Calculated properties

- tetragonal TaNb4CN4(110) (space group #107), 4.4 Å film: DFT-HSE06 density of states within about 0.2 eV of the Fermi level 0.343 states/eV per atom
- hexagonal NiSn3(0001) (space group #176), 7.9 Å film: DFT-r2SCAN (remark: doubtful) density of states within about 0.2 eV of the Fermi level 0.543 states/eV per atom
- MgZrZn2, (110) film, about 12 Å thick, with Hf for the outermost Mg: DFT-PBEsol density of states within about 0.2 eV of the Fermi level 0.704 states/eV per atom
- monoclinic Ru4Ni3 (space group #12): DFT-HSE06 density of states within about 0.2 eV of the Fermi level 0.674 states/eV per atom
- monoclinic CoCu2 (space group #10): optB88-vdW density of states within about 0.2 eV of the Fermi level 0.828 states/eV per atom, spin polarisation near the Fermi level -60.88 %, largest spin moment on one atom 1.552 μB
- trigonal SnNi2Se3(0001) (space group #164), 10.1 Å film: r2SCAN-L density of states within about 0.2 eV of the Fermi level 0.665 states/eV per atom
- rhombohedral MnFe2Ni (space group #166): DFT-r2SCAN density of states within about 0.2 eV of the Fermi level 0.771 states/eV per atom, mean Fermi velocity 3.276 10⁵ m/s, spin polarisation near the Fermi level -57.60 %, largest spin moment on one atom 3.457 μB
- tetragonal BaMn2Bi2(101) (space group #139), 4.3 Å film: HSEsol (remark: not the ground state) density of states within about 0.2 eV of the Fermi level 0.371 states/eV per atom, spin polarisation near the Fermi level -74.10 %, largest spin moment on one atom 4.519 μB
- tetragonal ZrTaSi(100) (space group #129), 7.6 Å film: DFT-HSE06 density of states within about 0.2 eV of the Fermi level 0.660 states/eV per atom
- Hf2Ni4ZnIn, (10-10) film, about 7 Å thick, with Co for the outermost Ni: DFT-HSE06 density of states within about 0.2 eV of the Fermi level 0.418 states/eV per atom
- monoclinic Ca2ZnGa6 (space group #12): DFT-PBEsol density of states within about 0.2 eV of the Fermi level 0.332 states/eV per atom
- SrInP, (100) film, about 7 Å thick (on the ordered crystal's own axes), with Ca for the outermost Sr: DFT-r2SCAN (remark: doubtful) density of states within about 0.2 eV of the Fermi level 0.325 states/eV per atom